According to rev-vdW-DF2//r2SCAN+rVV10, the removal of one surface atom as Cu(g) on N adsorbed on clean Cu(111), coverage 13.7 nm⁻² (0.66 nm² cell) (remark: not checked against measurements; a rebuilt layer, which a real surface needn't reach; an upper bound) has a removal energy at the easiest site found, with any ligands taken from the surface of 3.53 eV.
At the r2SCAN+rVV10 level, the removal of one surface atom as H2O(g) on wurtzite ZnO(10-10) (initially clean) at a coverage of 8.9 HBr/nm² (1.34 nm² cell) (remark: not checked against measurements; a rebuilt layer, which a real surface needn't reach; an upper bound) shows a removal energy at the easiest site found, with any ligands taken from the surface of 2.00 eV.